Computed values

Within DFT (r2SCAN), La2Ga2Sn (P4/mbm) is found to have a N_5d(EF) of La in states/(eV·La atom) of 0.59, a N_4f(EF) of La in states/(eV·La atom) of 0.052, a N_4s(EF) of Ga in states/(eV·Ga atom) of 0.014, a N_4p(EF) of Ga in states/(eV·Ga atom) of 0.18, a N_5s(EF) of Sn in states/(eV·Sn atom) of 0.033 and a N_5p(EF) of Sn in states/(eV·Sn atom) of 0.13.
Y₃Ge₄ (Cmcm) was studied in DFT (r2SCAN), where its N_4d(EF) of Y in states/(eV·Y atom) equals 0.40, its N_4s(EF) of Ge in states/(eV·Ge atom) equals 0.019 and its N_4p(EF) of Ge in states/(eV·Ge atom) equals 0.15.
Within DFT (r2SCAN), Sr₂BiPoO₆ (P2₁/c) is found to have a N_4d(EF) of Sr in states/(eV·Sr atom) of 0.012, a N_6s(EF) of Bi in states/(eV·Bi atom) of 0.23, a N_6p(EF) of Bi in states/(eV·Bi atom) of 0.040, a N_6p(EF) of Po in states/(eV·Po atom) of 0.058 and a N_2p(EF) of O in states/(eV·O atom) of 0.16.
Cu₅GaAl₂ (I4/mmm) was studied in DFT (r2SCAN), where its N_3d(EF) of Cu in states/(eV·Cu atom) equals 0.063, its N_4s(EF) of Ga in states/(eV·Ga atom) equals 0.045, its N_4p(EF) of Ga in states/(eV·Ga atom) equals 0.31 and its N_3p(EF) of Al in states/(eV·Al atom) equals 0.22.
Zr₂RhZn (Amm2) was studied in DFT (r2SCAN), where its N_4d(EF) of Zr in states/(eV·Zr atom) equals 0.98, its N_4d(EF) of Rh in states/(eV·Rh atom) equals 0.27 and its N_3d(EF) of Zn in states/(eV·Zn atom) equals 0.021.
Ti2Ta3Nb2 (C2/m) was studied in DFT (r2SCAN), where its N_3d(EF) of Ti in states/(eV·Ti atom) equals 1.49, its N_5d(EF) of Ta in states/(eV·Ta atom) equals 1.06 and its N_4d(EF) of Nb in states/(eV·Nb atom) equals 1.13.
LaAuAsO (P4/nmm) was studied in DFT (r2SCAN), where its N_5d(EF) of La in states/(eV·La atom) equals 0.16, its N_4f(EF) of La in states/(eV·La atom) equals 0.075, its N_5d(EF) of Au in states/(eV·Au atom) equals 0.46, its N_4s(EF) of As in states/(eV·As atom) equals 0.017, its N_4p(EF) of As in states/(eV·As atom) equals 1.46 and its N_2p(EF) of O in states/(eV·O atom) equals 0.097.
Within DFT (r2SCAN), Mg₄MnB₁₀ (P6/mmm) is found to have a N_3d(EF) of Mn in states/(eV·Mn atom) of 0.60 and a N_2p(EF) of B in states/(eV·B atom) of 0.28.
Within r2SCAN+rVV10, Ta₃WSe₂S₆ (Imm2) is found to have a N_5d(EF) of Ta in states/(eV·Ta atom) of 0.51, a N_5d(EF) of W in states/(eV·W atom) of 0.59, a N_4p(EF) of Se in states/(eV·Se atom) of 0.089 and a N_3p(EF) of S in states/(eV·S atom) of 0.087.
Within DFT (r2SCAN), Li₃Cu₄Ga₂ (P3̄m1) is found to have a N_3d(EF) of Cu in states/(eV·Cu atom) of 0.11, a N_4s(EF) of Ga in states/(eV·Ga atom) of 0.071 and a N_4p(EF) of Ga in states/(eV·Ga atom) of 0.61.
Ba₂LaAu₆ (P6/mmm) was studied in DFT (r2SCAN), where its N_5d(EF) of Ba in states/(eV·Ba atom) equals 0.63, its N_5d(EF) of La in states/(eV·La atom) equals 1.46, its N_4f(EF) of La in states/(eV·La atom) equals 0.21 and its N_5d(EF) of Au in states/(eV·Au atom) equals 0.055.
Y2Ni2Se (R-3m) was studied in DFT (r2SCAN), where its N_4d(EF) of Y in states/(eV·Y atom) equals 0.41, its N_3d(EF) of Ni in states/(eV·Ni atom) equals 0.79 and its N_4p(EF) of Se in states/(eV·Se atom) equals 0.048.
Within r2SCAN+rVV10, TaPtTe₅ (Cmcm) is found to have a N_5d(EF) of Pt in states/(eV·Pt atom) of 0.098, a N_5d(EF) of Ta in states/(eV·Ta atom) of 0.16, a N_5s(EF) of Te in states/(eV·Te atom) of 0.008 and a N_5p(EF) of Te in states/(eV·Te atom) of 0.21.
Sc₁₁Ni₄Al₉ (Cmmm) was studied in DFT (r2SCAN), where its N_3d(EF) of Sc in states/(eV·Sc atom) equals 0.62, its N_3d(EF) of Ni in states/(eV·Ni atom) equals 0.23 and its N_3p(EF) of Al in states/(eV·Al atom) equals 0.23.
Pd₈GaTe₂ (C2/m) was studied in DFT (r2SCAN), where its N_4d(EF) of Pd in states/(eV·Pd atom) equals 0.28, its N_4s(EF) of Ga in states/(eV·Ga atom) equals 0.072, its N_4p(EF) of Ga in states/(eV·Ga atom) equals 0.28, its N_5s(EF) of Te in states/(eV·Te atom) equals 0.050 and its N_5p(EF) of Te in states/(eV·Te atom) equals 0.49.
Within DFT (r2SCAN), MgNi₂In (P6₃/mmc) is found to have a N_3d(EF) of Ni in states/(eV·Ni atom) of 0.70, a N_5s(EF) of In in states/(eV·In atom) of 0.074 and a N_5p(EF) of In in states/(eV·In atom) of 0.60.
Ba₃RhAg₂ (Pnma) was studied in DFT (r2SCAN), where its N_5d(EF) of Ba in states/(eV·Ba atom) equals 0.69, its N_4d(EF) of Rh in states/(eV·Rh atom) equals 0.44 and its N_4d(EF) of Ag in states/(eV·Ag atom) equals 0.034.
ScFeAl (Amm2) was studied in DFT (r2SCAN), where its N_3d(EF) of Sc in states/(eV·Sc atom) equals 0.44, its N_3d(EF) of Fe in states/(eV·Fe atom) equals 0.41 and its N_3p(EF) of Al in states/(eV·Al atom) equals 0.21.
Within DFT (r2SCAN), ScPd₃Si₂ (C2/m) is found to have a N_3d(EF) of Sc in states/(eV·Sc atom) of 0.87, a N_4d(EF) of Pd in states/(eV·Pd atom) of 0.30 and a N_3p(EF) of Si in states/(eV·Si atom) of 0.49.
Within DFT (r2SCAN), TiCo₃H (Pm3̄m) is found to have a N_3d(EF) of Ti in states/(eV·Ti atom) of 0.11, a N_3d(EF) of Co in states/(eV·Co atom) of 0.70 and a N_1s(EF) of H in states/(eV·H atom) of 0.009.
Within DFT (r2SCAN), Sc₆C₃S (P2₁/m) is found to have a N_3d(EF) of Sc in states/(eV·Sc atom) of 0.46, a N_2p(EF) of C in states/(eV·C atom) of 0.044 and a N_3p(EF) of S in states/(eV·S atom) of 0.022.
Within DFT (r2SCAN), FeCo₂Pt₈ (C2/m) is found to have a N_3d(EF) of Fe in states/(eV·Fe atom) of 0.62, a N_3d(EF) of Co in states/(eV·Co atom) of 1.00 and a N_5d(EF) of Pt in states/(eV·Pt atom) of 0.64.
Within r2SCAN+rVV10, ZrSeCl (Pmmn) is found to have a N_4d(EF) of Zr in states/(eV·Zr atom) of 1.07, a N_4p(EF) of Se in states/(eV·Se atom) of 0.12 and a N_3p(EF) of Cl in states/(eV·Cl atom) of 0.081.
YScAl₂ (P4/mmm) was studied in DFT (r2SCAN), where its N_4d(EF) of Y in states/(eV·Y atom) equals 0.50, its N_3d(EF) of Sc in states/(eV·Sc atom) equals 0.53 and its N_3p(EF) of Al in states/(eV·Al atom) equals 0.15.